Computed values

| formula | system | theory | remark | result |
|---|---|---|---|---|
| CH2OH* → CHOH* + H* on Mo(110) | - | harmonic transition-state theory on r²SCAN+rVV10//rev-vdW-DF2 | the same calculation in rev-vdW-DF2 missed its lab check on barriers | log10 of the forward rate constant in s⁻¹ (200 °C) 6.9; log10 of the forward rate constant in s⁻¹ (300 °C) 8.0; log10 of the forward rate constant in s⁻¹ (400 °C) 8.8; log10 of the backward rate constant in s⁻¹ (300 °C, per site at unit coverages) 4.9 |
| the reaction Ru(PhEt)* + O* → Ru(cyclo[C(CHCH3)CHCHCHCHCH])* + OH* on Ru(10-11) | PhEt: ethylbenzene | harmonic transition-state theory on RPBE//rev-vdW-DF2 | the barrier may be too low, as DFT didn't follow the whole path | log10 of the forward rate constant in s⁻¹ (200 °C, per site at unit coverages) 0.7; log10 of the forward rate constant in s⁻¹ (300 °C, per site at unit coverages) 2.8; log10 of the forward rate constant in s⁻¹ (400 °C, per site at unit coverages) 4.4; log10 of the backward rate constant in s⁻¹ (300 °C, per site at unit coverages) 7.6 |